Q: What does r2SCAN meta-GGA give for O interstitial in 10:1:1 (In:Ga:Zn) amorphous In-Ga-Zn oxide (Fermi level at the CBM, chemical potential set by ½O<sub>2</sub>, site forming a peroxide-type O–O dimer in the 0 charge state, one atom with bond lengths of 2.10 Å to Zn and 2.28 Å to In, the other 2.18, 2.19 and 2.37 Å to In) (remark: a learned potential made the glass; not checked against measurements, and a related check on crystals missed; a single hole may be bound too weakly; one site in one model; includes a lasting rearrangement of the glass)?
A: The E^f (q = -1) is 0.80 eV.

Task: estimate the RPBE//rev-vdW-DF2 result for H atom adsorbed on Ru(0001) at a H precoverage of 7.5 nm⁻² (surface cell area 1.59 nm²) (remark: the same calculation in rev-vdW-DF2 missed its lab check on clean surfaces).
Answer: E<sub>f</sub> [reference species: H<sub>2</sub>(g)] -0.40 eV

Q: What does r2SCAN+rVV10//rev-vdW-DF2 give for MoN(CO) adsorbed on Mo/N-terminated β-Mo2N(001) (remark: the same calculation in rev-vdW-DF2 missed its lab check)?
A: The reaction energy of formation from solid molybdenum and the gases CH<sub>4</sub>, H<sub>2</sub>O, NH<sub>3</sub> and H<sub>2</sub> is 2.36 eV.

Task: estimate the HSE06 hybrid DFT result for the fluorine-on-oxygen substitutional defect in amorphous indium-gallium-zinc oxide (In:Ga:Zn molar ratio of 1:4:1) (for E<sub>F</sub> at the conduction band minimum and ½F<sub>2</sub> and ½O<sub>2</sub> reservoirs, at the oxygen site formerly bound to gallium at 1.82 and 1.83 Å and zinc at 2.02 Å) (remark: a learned potential made the glass; not checked against measurements; one site in one model; the ion has left its site, so it's more like an interstitial near a neutral vacancy).
Answer: E^f (q = -1) 0.56 eV

Task: estimate the HSE06 hybrid DFT result for a substitutional fluorine impurity (F_O) in amorphous InGaZnO<sub>4</sub> (at an O site originally bonded to In at 2.06 Å, Zn at 2.16 Å, In at 2.21 Å, In at 2.24 Å, Fermi level at the conduction band minimum, against ½F2 and ½O2) (remark: a learned potential made the glass; not checked against measurements; one site in one model).
Answer: E^f (q = +1) -0.92 eV

Q: What does r2SCAN+rVV10//rev-vdW-DF2 give for CH<sub>2</sub>N(CH<sub>2</sub>)NH<sub>2</sub> adsorbed on the Cu (111) facet (remark: the same calculation in rev-vdW-DF2 missed its lab check)?
A: The formation energy E<sub>f</sub> with respect to gaseous CH<sub>4</sub>, NH<sub>3</sub> and H<sub>2</sub> is 4.13 eV.

Task: estimate the r2SCAN+rVV10//rev-vdW-DF2 result for CH<sub>3</sub>N(CH)CH adsorbed on the Ir (111) facet (remark: the same calculation in rev-vdW-DF2 missed its lab check).
Answer: formation energy E<sub>f</sub> with respect to gaseous CH<sub>4</sub>, NH<sub>3</sub> and H<sub>2</sub> 2.63 eV

Q: What does rev-vdW-DF2 give for CH adsorbed on the Mo (110) facet (remark: this method missed its lab check)?
A: The formation energy relative to CH<sub>4</sub>(g) and H<sub>2</sub>(g) is 0.17 eV.

Q: What does rev-vdW-DF2 give for Si(CH3)3 adsorbed on Co(0001) (remark: this method missed its lab check)?
A: The formation energy E<sub>f</sub> with respect to gaseous CH<sub>4</sub>, SiH<sub>4</sub> and H<sub>2</sub> is -0.18 eV.

Task: estimate the HSE06 hybrid DFT result for amorphous indium zinc oxide (In:Zn = 1:5 in atomic ratio) with interstitial fluorine (fluoride site at q = -1, F–Zn bond lengths 2.04, 2.16 and 2.33 Å, E<sub>F</sub> at the CBM, referenced to ½F<sub>2</sub>) (remark: a learned potential made the glass; not checked against measurements; one site in one model).
Answer: E^f (q = -1) -2.95 eV

Q: What does HISS give for Cl on O's site in amorphous In-Ga oxide (In:Ga = 2:1) (at an O site originally bonded to Ga at 1.86 Å, Ga at 1.94 Å, In at 2.26 Å, Fermi level at the conduction band minimum, against ½Cl2 and ½O2) (remark: a learned potential made the glass; not checked against measurements; one site in one model; includes a lasting rearrangement of the glass)?
A: The E^f (q = -1) is 3.22 eV.

Task: estimate the RPBE//rev-vdW-DF2 result for adsorbed CH<sub>2</sub>CH on Co/Si-terminated CoSi<sub>2</sub>(110) (remark: the same calculation in rev-vdW-DF2 missed its lab check).
Answer: formation energy relative to CH<sub>4</sub>(g) and H<sub>2</sub>(g) 2.16 eV